Computed values

| formula | space group | theory | bulk modulus [GPa] |
|---|---|---|---|
| Si₂Ta₂TiZr | No. 107 | HSE06 hybrid DFT | 167 |